Calculated properties

| Crystal | Symmetry | System | Theory | Closest C-Mo contact [Å] | C offset from the closest perfect-lattice P position (a vacancy) [Å] |
|---|---|---|---|---|---|
| molybdenum phosphide | P-6m2 | C bound to the P vacancy, C next to 6 Mo | DFT-r2SCAN | 2.35 | 0.00 |